AM05 predicts that substitutional In on the Ge site in Mn3SnGe2 in P6/mmm (1 in every 12 substituted) has a density of electronic states g(E) within roughly 0.4 eV on either side of the Fermi level of 0.640 states/eV per atom, a near-E_F spin polarization of -14.11 %, a total magnetic moment per cell of 35.94 μ_B and a highest spin moment of any atom of 2.195 μ_B. r²SCAN+D3(BJ) gives Ti4S6TeSe in Cm a density of electronic states g(E) within roughly 0.4 eV on either side of the Fermi level of 0.258 states/eV per atom and a Ti2S3Se–Ti2S3Te mixing energy (Pm endmembers as reference) of 3.425 meV/atom. GGA-PBEsol gives a neutral Ni vacancy defect (site 2 of 2) in FeCoNiB3 in Cm (36-atom simulation cell) a density of electronic states g(E) within roughly 0.4 eV on either side of the Fermi level of 0.485 states/eV per atom, a near-E_F spin polarization of -2.43 %, a total magnetic moment per cell of 3.09 μ_B and a highest spin moment of any atom of 0.716 μ_B. DFT-LDA gives L12 PtNi3 in Pm-3m a density of electronic states g(E) within roughly 0.4 eV on either side of the Fermi level of 1.666 states/eV per atom, a near-E_F spin polarization of -41.07 % and a highest spin moment of any atom of 0.609 μ_B. GGA-PBEsol gives P substituting for B in La3Pt9ZnB2 in P-3m1 (1 in 4) a density of electronic states g(E) within roughly 0.4 eV on either side of the Fermi level of 0.296 states/eV per atom. optB88-vdW predicts that substitutional Rh on the Ta site in ditantalum silicide in I4/mcm (1 in every 16 substituted) has a density of electronic states g(E) within roughly 0.4 eV on either side of the Fermi level of 0.587 states/eV per atom. HISS gives a neutral Si vacancy defect (9-fold site) in BaPd6Si4 in P-6m2 (33-atom simulation cell) a density of electronic states g(E) within roughly 0.4 eV on either side of the Fermi level of 0.283 states/eV per atom. r²SCAN+SOC gives substitutional Ta on the Zr site (site 1 of 2) in Zr3MoRu2Si3 in Cm (1 in every 9 substituted) a density of electronic states g(E) within roughly 0.4 eV on either side of the Fermi level of 0.355 states/eV per atom. HISS gives substitutional Sc on the Y site in Mg2YAg in Cmcm (1 in every 8 substituted) a density of electronic states g(E) within roughly 0.4 eV on either side of the Fermi level of 0.500 states/eV per atom. HSE gives a neutral Ir antisite on the Pt site in Mo3IrPtAl3 in R3 (32-atom simulation cell) a density of electronic states g(E) within roughly 0.4 eV on either side of the Fermi level of 0.591 states/eV per atom. HISS gives a neutral S vacancy defect (site 2 of 5) in W2Sn2S7Se in Cm (36-atom simulation cell) a density of electronic states g(E) within roughly 0.4 eV on either side of the Fermi level of 0.183 states/eV per atom. DFT-LDA predicts that a neutral Os vacancy defect in UOs2Si2 in C2/m (30-atom simulation cell) has a density of electronic states g(E) within roughly 0.4 eV on either side of the Fermi level of 1.366 states/eV per atom, a total magnetic moment per cell of 0.000 μ_B and a highest spin moment of any atom of 1.236 μ_B. r²SCAN gives Pd3Al in P4/mbm a density of electronic states g(E) within roughly 0.4 eV on either side of the Fermi level of 0.575 states/eV per atom. HSE predicts that Ag substituting for Pd in CaPd4Ge2 in P42/mnm (1 in 16) has a density of electronic states g(E) within roughly 0.4 eV on either side of the Fermi level of 0.373 states/eV per atom. r²SCAN gives a neutral Nb vacancy defect (site 5 of 5) in Nb14ZnSn in P4/mmm (32-atom simulation cell) a density of electronic states g(E) within roughly 0.4 eV on either side of the Fermi level of 1.000 states/eV per atom. r²SCAN predicts that a neutral Yb interstitial in CsYbCoS3 in Cmcm (36-atom simulation cell) (remark: 4f moments left out) has a density of electronic states g(E) within roughly 0.4 eV on either side of the Fermi level of 0.399 states/eV per atom, a near-E_F spin polarization of -16.32 %, a total magnetic moment per cell of 15.62 μ_B and a highest spin moment of any atom of 2.443 μ_B. v2-sregTM gives BaCaPd10 in Pmmm a density of electronic states g(E) within roughly 0.4 eV on either side of the Fermi level of 0.858 states/eV per atom. DFT-LDA predicts that Zn substituting for Ga (10-fold site) in CaAg6Ga4 in P-6m2 (25% Zn) has a density of electronic states g(E) within roughly 0.4 eV on either side of the Fermi level of 0.348 states/eV per atom. DFT-LDA gives substitutional Ti on the Si site (4-fold site) in Pt2Si3 in P63/mmc (1 in every 18 substituted) a density of electronic states g(E) within roughly 0.4 eV on either side of the Fermi level of 0.313 states/eV per atom. vdW-DF-C09 predicts that a neutral Zr interstitial in ZrNiSi in Imm2 (24-atom simulation cell) has a density of electronic states g(E) within roughly 0.4 eV on either side of the Fermi level of 0.546 states/eV per atom. HISS gives Y2Ir3NiAl4 in P-4m2 a density of electronic states g(E) within roughly 0.4 eV on either side of the Fermi level of 0.392 states/eV per atom. rVV10 predicts that Sc4Pd4SnPb in P4/m has a density of electronic states g(E) within roughly 0.4 eV on either side of the Fermi level of 0.537 states/eV per atom. EV93 gives Mn2CoSi in Pmmm (remark: doubtful) a density of electronic states g(E) within roughly 0.4 eV on either side of the Fermi level of 0.579 states/eV per atom, a near-E_F spin polarization of 81.44 % and a highest spin moment of any atom of 2.869 μ_B. DFT-LDA predicts that substitutional As on the Si site (site 1 of 5) in VMo4Si10 in I4/mmm (10% As doping) has a density of electronic states g(E) within roughly 0.4 eV on either side of the Fermi level of 0.185 states/eV per atom.